Computed values

r2SCAN predicts that cleavage on the (100) plane of AlP in F-43m (cut between atomic planes 1.37 Å apart, with Al outermost on one side and P on the other) has a density of broken bonds of 13.3 per nm² and a longitudinal elastic stiffness along the plane's normal of 138 GPa. r2SCAN gives cleavage fracture on (001) planes in TiO2 in P4_2/mnm (rutile phase, mixed Ti/O termination on both faces, cut through a 1.48 Å interlayer gap) a density of broken bonds of 18.9 per nm² and a longitudinal elastic stiffness along the plane's normal of 517 GPa. r2SCAN gives cleavage fracture on (0001) planes in TaN in P-62m (ε polymorph, split-plane cleavage (one layer's atoms shared across the two surfaces), one face N-terminated, the other exposing Ta and N) (remark: this cut was chosen for its relaxed work, and a flat one may break fewer bonds) a density of broken bonds of 29.9 per nm². r2SCAN predicts that cleavage fracture on (10-10) planes in Ni2Al3 in P-3m1 (D5_13 structure, cut at an interplanar spacing of 1.16 Å, one fracture surface Al-terminated, the other terminated by both Ni and Al) has a density of broken bonds of 51.4 per nm² and a longitudinal elastic stiffness along the plane's normal of 274 GPa. r2SCAN predicts that cleavage fracture on (10-11) planes in AlN in P6_3mc (w-structure, cut plane between atomic layers spaced by 0.39 Å, Al termination on both sides) has a density of broken bonds of 17.1 per nm² and a longitudinal elastic stiffness along the plane's normal of 390 GPa. r2SCAN predicts that cleavage on the (01-12) plane of LiTaO3 in R3c (LiNbO3-type structure, cut between atomic planes 1.03 Å apart, with Li outermost on one side and O on the other) has a density of broken bonds of 28.5 per nm² and a longitudinal elastic stiffness along the plane's normal of 282 GPa. r2SCAN gives cleavage on the (210) plane of ZrC in Fm-3m (cut between atomic planes 1.05 Å apart, with Zr and C outermost on both sides) a density of broken bonds of 24.2 per nm² and a longitudinal elastic stiffness along the plane's normal of 460 GPa.